Simulation summary

Task: estimate the PBEsol+DMFT result for a neutral vacant Pt site (site 1 of 4) in tetragonal Sc₂CrPt₉ intermetallic (P4/mmm) (cell size N_atoms = 24).
Answer: largest screened d-shell local moment in the paramagnetic phase 3.795 Bohr magnetons and largest instantaneous d-electron local moment 3.984 Bohr magnetons

Q: What does PBEsol give for the (11-20) surface of PtAg2Cu4 (R3m) (6.8 Å film)?
A: The vacuum work function is 4.5 eV.

Task: estimate the r²SCAN result for Ca2Ni4PAs3 (C222).
Answer: DOS near E_F (about ±0.4 eV) 0.562 states/eV per atom

Task: estimate the r2SCAN+rVV10 result for the (110) surface of tetragonal YScAg₄ intermetallic (P4/mmm) (d_slab = 10.1 Å).
Answer: DOS near E_F (about ±0.2 eV) 0.568 states/eV per atom